DFT results

compound, space group, method, result
Cu2PtSc3, P-3m1, DFT (r2SCAN), states at the Fermi level per eV per atom of its element (Sc 3d) 0.70; states at the Fermi level per eV per atom of its element (Pt 5d) 0.18; states at the Fermi level per eV per atom of its element (Cu 3d) 0.12
O3PdSr, P63mc, DFT (r2SCAN), formation energy -1.59 eV/atom
Rh5TiZr2, Pbam, DFT (r2SCAN), permittivity at 633 nm (ε1) 6.6; permittivity at 633 nm (ε2) 24
V4CoAuC2, P-6m2, DFT (r2SCAN), nearest neighbours (V–C) 1.99 Å; nearest neighbours (V–Co) 2.59 Å; nearest neighbours (V–Au) 2.81 Å
C4Ca3CdO12, R32, DFT (r2SCAN), electron mass (in the ab plane) 0.71 m_e; electron mass (along c) 1.6 m_e
Au2Sc2Zr, P4/mbm, DFT (r2SCAN), states at Fermi level with spin-orbit coupling 0.83 per eV per atom
Cl9Cr2Rb3Sr, P-3m1, hybrid DFT (HSE06), theoretical least direct gap 1.80 eV
Au2Ga3Zr2, Cmcm, DFT (r2SCAN), mean Bader basin volume (Zr) 15.8 Å³; mean Bader basin volume (Au) 21.0 Å³; mean Bader basin volume (Ga) 18.0 Å³
MgPd8Sn2, Immm, DFT (r2SCAN), colour CIELAB (L*) 82; colour CIELAB (a*) -1; colour CIELAB (b*) 3; colour CIELAB (C*) 3
C13H17NO2S, P-1, r2SCAN+rVV10 shifted to the HSE06 gap, refractive index at long wavelengths 1.76; electronic permittivity 3.09; refractive index at 589 nm 1.81; birefringence at long wavelengths 0.396; birefringence at 589 nm 0.464; Abbe number 21
FeO5Ti2, Cmcm, r2SCAN+U shifted to the HSE06 gap, theoretical onset above band gap 0.06 eV; onset of direct absorption at 10 per μm 3.97 eV; direct absorption at 589 nm 1.9 per μm; efficiency of an ideal solar cell 0.5 μm thick by direct absorption 20.3 %
NiV2Te5, Cmcm, r2SCAN+rVV10, "electrons per atom (filled shells, Te 5p) 4.3; band centre from the Fermi level (filled shells, Te 5p) -2.97 eV"
Mn2NbPd9, P4/mmm, DFT (r2SCAN), mean Bader basin volume (Nb) 12.5 Å³; mean Bader basin volume (Mn) 11.1 Å³; mean Bader basin volume (Pd) 16.2 Å³
Ba3O9Tc2Y, P63/mmc, DFT (r2SCAN), net magnetic moment 0.00 μB/atom
C12H10CuIN6, P-1, r2SCAN+rVV10, electron density of states mass 4.0 m_e; effective density of conduction states at 300 K 2e+20 per cm³; distance to the next conduction band 0.09 eV; hole density of states mass 23 m_e; effective density of valence states at 300 K 2.7e+21 per cm³; distance to the next valence band 0.03 eV
CuFrO, Cmcm, r2SCAN+rVV10, mean Bader charge (Fr) 0.80 e; mean Bader charge (Cu) 0.41 e; mean Bader charge (O) -1.22 e
BaInIrSn, R3m, DFT (r2SCAN), mean Bader basin volume (Ba) 30.2 Å³; mean Bader basin volume (Ir) 29.3 Å³; mean Bader basin volume (In) 27.7 Å³; mean Bader basin volume (Sn) 26.4 Å³
CsHfRbSe3, C2/c, r2SCAN+rVV10, distance to the next valence band 0.09 eV
LaYAuZn, P4mm, DFT (r2SCAN), interband ε2 (0.5 eV) 75; interband ε2 (0.75 eV) 57; interband ε2 (1 eV) 42; interband ε2 (1.25 eV) 28; interband ε2 (1.5 eV) 19; interband ε2 (2 eV) 15
TcBr2, C2/m, r2SCAN+rVV10, field gradient Vzz (Tc) 35.1 ×10²¹ V/m²; field gradient's asymmetry (Tc) 0.08; quadrupole coupling size (Tc) 109 MHz; highest NQR line (Tc) 18.2 MHz
RbCeON, R3m, DFT (r2SCAN), distance to the next valence band 0.12 eV
Ga16Pd3Y4, P4/mmm, DFT (r2SCAN), absorption of a small sphere in water (400 to 700 nm) 11 μm²/μm³; absorption of a small sphere in water (700 to 1350 nm) 3.2 μm²/μm³
Rb3AmV2O8, P-3m1, DFT (r2SCAN), volume 18.1 Å³/atom
Sr3EuN2I2, P3m1, r2SCAN+rVV10, field gradient Vzz (Eu) 8.67 ×10²¹ V/m²; field gradient's asymmetry (Eu) 0.00; quadrupole coupling size (Eu) 189 MHz; highest NQR line (Eu) 56.8 MHz